DFT results

[harmonic transition-state theory on RPBE//rev-vdW-DF2] conversion of Ru(cyclo[CCHCHCHCH])* to Ru* and cyclo[CCHCHCHCH]* on RuAl(110) with both Al and Ru in the terminating layer (remark: an adsorbate's ring lies on the surface, and has nearly left its metal; no saddle, and the path may rise further): log10 of the rate constant of the forward reaction in s⁻¹ at 200 °C = -4.8, log10 of the rate constant of the forward reaction in s⁻¹ at 300 °C = -1.6, log10 of the rate constant of the forward reaction in s⁻¹ at 400 °C = 0.6
[harmonic transition-state theory on r2SCAN+rVV10//rev-vdW-DF2] surface reaction Mo(HI)(NH)I(ads) → Mo(NH)I(ads) + HI(ads) on Mo/N-terminated β-Mo2N(001) (remark: the same calculation in rev-vdW-DF2 missed its lab check on barriers; the program warned about an electronic state): log10 of the rate constant of the forward reaction in s⁻¹ at 200 °C = 12.4, log10 of the rate constant of the forward reaction in s⁻¹ at 300 °C = 12.5, log10 of the rate constant of the forward reaction in s⁻¹ at 400 °C = 12.5, 300 °C reverse rate constant per site at unit coverages, log10(k/s⁻¹) = 9.3